Zn-Al compound Zn2Al (C2/m, #12) / rVV10 / near-Fermi-level density of states (DOS, window half-width ≈ 0.2 eV): 0.308 states/eV per atom
La-Sn compound LaSn2 (Fd-3m, #227) / HSE06 / near-Fermi-level density of states (DOS, window half-width ≈ 0.2 eV): 0.818 states/eV per atom
Ag-Cu compound Ag5Cu3 (P4/mmm, #123), uniaxial ε_[110] = +1.5%, ε_⊥ = 0 / r²SCAN+D4 / near-Fermi-level density of states (DOS, window half-width ≈ 0.2 eV): 0.266 states/eV per atom / E(ε) − E(0): 1.581 meV/atom / stress along the uniaxial loading direction (positive for tension): 2.321 GPa
Ti4ZnSiC2 (P-6m2, #187) / vdW-DF-C09 / near-Fermi-level density of states (DOS, window half-width ≈ 0.2 eV): 0.498 states/eV per atom
AlZrSiN (P6_3mc, #186), fixed AlTiSiN cell / HSE06 (remark: doubtful: the average over energy may be far from the value at the Fermi level itself, and can even change the other way) / near-Fermi-level density of states (DOS, window half-width ≈ 0.2 eV): 0.418 states/eV per atom
La2Ir2Au (Immm) / r²SCAN / near-Fermi-level density of states (DOS, window half-width ≈ 0.2 eV): 0.666 states/eV per atom / orientationally averaged unscreened plasma frequency: 3.756 eV / product of resistivity and electron mean free path, averaged over directions: 17.40 10⁻¹⁶ Ω m²
scandium platinum carbide ScPtC2 (P4/nmm, #129) / r²SCAN / near-Fermi-level density of states (DOS, window half-width ≈ 0.2 eV): 0.268 states/eV per atom
copper germanide Cu5Ge (R32, #155), under biaxial strain of +0.8% in the (0001) plane / PBEsol / near-Fermi-level density of states (DOS, window half-width ≈ 0.2 eV): 0.289 states/eV per atom / E(ε) − E(0): 1.385 meV/atom / half-trace of the in-plane stress tensor (compression negative): 2.171 GPa
TaNb3Se2 (P4mm), -3% biaxial strain in the (001) plane / r²SCAN+D3(BJ) / near-Fermi-level density of states (DOS, window half-width ≈ 0.2 eV): 0.667 states/eV per atom / E(ε) − E(0): 37.71 meV/atom / half-trace of the in-plane stress tensor (compression negative): -10.84 GPa
Ir-Ga compound IrGa (P6_3/mmc, #194) / WC / near-Fermi-level density of states (DOS, window half-width ≈ 0.2 eV): 0.255 states/eV per atom / mean Fermi velocity ⟨v_F⟩: 5.039 10⁵ m/s
HfSnS2Te2 (P3m1) / r²SCAN / near-Fermi-level density of states (DOS, window half-width ≈ 0.2 eV): 0.176 states/eV per atom
TiGeSi (Fdd2, #43) / PBEsol / near-Fermi-level density of states (DOS, window half-width ≈ 0.2 eV): 0.363 states/eV per atom / orientationally averaged unscreened plasma frequency: 4.992 eV / product of resistivity and electron mean free path, averaged over directions: 13.12 10⁻¹⁶ Ω m²
ZrGa2-type TiAl2, strained +6.75% in shear between [100] and [001] / mBEEF / near-Fermi-level density of states (DOS, window half-width ≈ 0.2 eV): 0.399 states/eV per atom / E(ε) − E(0): 20.75 meV/atom / shearing stress: 6.423 GPa
ZrSi2-type hafnium digermanide, under biaxial strain of +1.5% in the (001) plane / HSE06 / near-Fermi-level density of states (DOS, window half-width ≈ 0.2 eV): 0.246 states/eV per atom / E(ε) − E(0): 5.229 meV/atom / half-trace of the in-plane stress tensor (compression negative): 3.222 GPa
NiCo2SiGe (P-6m2, #187), at 3 GPa / revTPSS / near-Fermi-level density of states (DOS, window half-width ≈ 0.2 eV): 0.860 states/eV per atom
yttrium tungsten boride YW2B6 (P6/mmm, #191) / HSE06 / near-Fermi-level density of states (DOS, window half-width ≈ 0.2 eV): 0.366 states/eV per atom
Hf-Ir-Cu compound HfIrCu (Cmcm, #63), (010) plane strained biaxially by +1.6%, remaining dimensions unchanged / vdW-DF3-opt1 / near-Fermi-level density of states (DOS, window half-width ≈ 0.2 eV): 0.572 states/eV per atom / E(ε) − E(0): 9.427 meV/atom / half-trace of the in-plane stress tensor (compression negative): 6.685 GPa
B11 TiCu, under biaxial strain of +1.2% in the (100) plane / r²SCAN+D3(BJ)-ATM / near-Fermi-level density of states (DOS, window half-width ≈ 0.2 eV): 0.584 states/eV per atom / mean Fermi velocity ⟨v_F⟩: 3.957 10⁵ m/s / E(ε) − E(0): 2.389 meV/atom / half-trace of the in-plane stress tensor (compression negative): 2.106 GPa
Ba-La-Au compound BaLa2Au (P4mm, #99) / r²SCAN+SOC / near-Fermi-level density of states (DOS, window half-width ≈ 0.2 eV): 1.312 states/eV per atom / mean Fermi velocity ⟨v_F⟩: 2.575 10⁵ m/s
Co-Pd-Ni compound CoPdNi4 (F-43m, #216) / mBEEF / near-Fermi-level density of states (DOS, window half-width ≈ 0.2 eV): 1.261 states/eV per atom / DOS spin polarization near E_F: -77.87 % / max. atomic spin moment m_s: 2.233 Bohr magnetons
Ti3Mo3Ge2Si (P-62m, #189), uniaxially strained by -2% along [0001] / PBEsol / near-Fermi-level density of states (DOS, window half-width ≈ 0.2 eV): 0.776 states/eV per atom / E(ε) − E(0): 4.140 meV/atom / stress along the uniaxial loading direction (positive for tension): -4.520 GPa
Fe3Co4Ga (P4/mmm) / HISS / near-Fermi-level density of states (DOS, window half-width ≈ 0.2 eV): 0.251 states/eV per atom / DOS spin polarization near E_F: -19.15 % / max. atomic spin moment m_s: 3.344 Bohr magnetons
titanium(III) oxide (Immm, #71) / PBEsol / near-Fermi-level density of states (DOS, window half-width ≈ 0.2 eV): 0.475 states/eV per atom / orientationally averaged unscreened plasma frequency: 4.825 eV / product of resistivity and electron mean free path, averaged over directions: 9.809 10⁻¹⁶ Ω m²
IrCu3 (Pm-3m) / HSE06 (remark: doubtful) / near-Fermi-level density of states (DOS, window half-width ≈ 0.2 eV): 0.553 states/eV per atom